DFT results

HSE06 run on WRu6Al5 (Cmmm) finished: cell volume per atom = 13.4 Å³/atom
HSE06 run on ZrTe (P-6m2), +1.2% uniaxial strain along [11-20] finished: density of states within about 0.2 eV of the Fermi energy = 0.101 states/eV per atom
PBEsol run on Ni8N (Fm-3m), no spin finished: density of states within about 0.2 eV of the Fermi energy = 1.578 states/eV per atom, total energy relative to the FM-initialised calculation = 6.02 meV per Ni atom
PET-OMat-S (machine-learned potential) run on VCr2InB4 (Pmmm) finished: cell volume per atom = 9.8 Å³/atom
PBEsol+DMFT run on Ti4NiGaN2 (P-6m2), -1% uniaxial strain along [1-100] finished: largest long-lived d-shell local moment in the paramagnetic state = 0.126 Bohr magnetons, largest instantaneous d-shell magnetic moment = 1.549 Bohr magnetons, mass enhancement m*/m = 1.220
PBEsol run on MgIrAgIn (P-42m) finished: formation energy per atom = -0.20 eV atom⁻¹
r2SCAN run on Pd3Au2Ga2 (C2/m), -3% uniaxial strain along [001] (remark: doubtful: the cells may differ in a second way, such as a distortion that only some of them made, so their differences needn't come from the stated change) finished: average strain perpendicular to the loading direction = 1.784 %
r2SCAN run on Hf6Co4Cu5Au (Amm2), -0.8% uniaxial strain along [001] finished: density of states within about 0.4 eV of the Fermi energy = 0.686 states/eV per atom, E_strain = 0.524 meV atom⁻¹, uniaxial tensile stress (negative in compression) = -1.143 GPa
r2SCAN run on Zn7S2Se2Te3 (C2/m) finished: formation energy per atom = -0.41 eV atom⁻¹
PET-MAD-S 1.6 (machine-learned potential) run on PbSn2ZnTe4 (P4mm) finished: formation energy per atom = -0.28 eV atom⁻¹
HSE06 run on platinum dinitride (Pa-3), +1.6% biaxial strain in the (001) plane, other dimensions held finished: me* = 0.54 m₀
MS1 run on chromium monoarsenide (I41md) finished: density of states within about 0.2 eV of the Fermi energy = 0.353 states/eV per atom, mean Fermi velocity ⟨vF⟩ = 3.602 10⁵ m/s, degree of spin polarisation around EF = 95.33 %, largest atomic spin magnetic moment = 3.163 Bohr magnetons; vs measured: CrAs (MnP type, Pnma): ordered moment = 1.67 μB (for Cr, double helix)
RPA@r²SCAN run on Sr2WTiO6 (C2/m) finished: formation energy per atom = -2.98 eV atom⁻¹
r2SCAN run on CoPdCu4Zn6 (I4/mmm) finished: cell volume per atom = 12.5 Å³/atom
vdW-DF3-opt2 run on TiPt2S2Se4 (P-3m1), +1% biaxial strain in the (0001) plane finished: density of states within about 0.2 eV of the Fermi energy = 0.345 states/eV per atom
HSE06 run on UPtGa5 (P4/mmm) (remark: not the ground state; doubtful) finished: magnetic moment = 0.29 μ_B/atom
HSEsol+SOC run on MgHfPtZn (P42/mmc), +1.2% biaxial strain in the (001) plane finished: cell volume per atom = 16.9 Å³/atom
PBEsol run on LiTiPtGa (P-43m) finished: cell volume per atom = 14.2 Å³/atom
HSE06 run on CaTl2Bi2 (Cmcm) (remark: doubtful) finished: density of states within about 0.2 eV of the Fermi energy = 0.407 states/eV per atom
PBEsol run on W4SO7 (R3) finished: optical reflectance for 589 nm light = 54.92 %, refractive index at 589 nm = 1.854, 589 nm extinction coefficient = 2.882, refractive index at 193 nm = 2.123, 193 nm extinction coefficient = 1.388
r²SCAN+rVV10 run on Mo3VS8 (P-6m2), at 1.5 GPa finished: density of states within about 0.4 eV of the Fermi energy = 0.102 states/eV per atom, degree of spin polarisation around EF = -49.71 %, largest atomic spin magnetic moment = 0.960 Bohr magnetons
vdW-DF3-opt1 run on PrMo2Si2C (P4/mmm) finished: density of states within about 0.2 eV of the Fermi energy = 0.517 states/eV per atom
HSE06 run on ordered Zr0.75Ti0.25Se2 (Cmmm) finished: formation energy per atom = -1.31 eV atom⁻¹
PBEsol run on Ir2AgPt3Ni2Al8 (Amm2) finished: density of states within about 0.4 eV of the Fermi energy = 0.338 states/eV per atom
PBEsol run on Cr3N2 (R-3c) finished: C33 = 530.6 GPa, C44 = 159.4 GPa, Poisson's ratio νH in the Hill approximation = 0.297, polycrystalline longitudinal sound velocity = 8.823 km/s, transverse wave speed cT in a polycrystalline solid = 4.738 km/s, Debye temperature ΘD from the average sound velocity = 762.3 K
PBEsol run on CrPtPdNi (P2/m) finished: cell volume per atom = 13.3 Å³/atom
HSE06 run on ZrCoNi6 (P4/mmm) finished: formation energy per atom = -0.21 eV atom⁻¹
r2SCAN run on W2AlInO8 (Cm) finished: formation energy per atom = -2.39 eV atom⁻¹
MACE-MPA-0+D3(BJ) (machine-learned potential) run on CdHgZn3Se5 (Imm2), +1% biaxial strain in the (001) plane finished: E_strain = 0.742 meV atom⁻¹, average in-plane normal stress (+ tensile, − compressive) = 0.463 GPa
HSE06+D3(BJ) run on C8H6P2O2Te4 (P-1), at 1.5 GPa finished: cell volume per atom = 13.9 Å³/atom
sX-LDA run on HfNF (R-3m) finished: calculated band-gap energy = 3.10 eV
PBEsol run on ErTi2Ga4 (I4/mmm), +1% biaxial strain in the (001) plane finished: lattice parameter a = 6.763 Å, crystal density = 7.422 g/cc, average nearest-neighbor distance ⟨dNN⟩ = 2.700 Å; vs measured: unstrained ErTi2Ga4 (YbMo2Al4 type, I4/mmm): a = 6.706, c = 5.47 Å (powder diffraction), density = 7.32 g/cm³ (X-ray density, powder diffraction)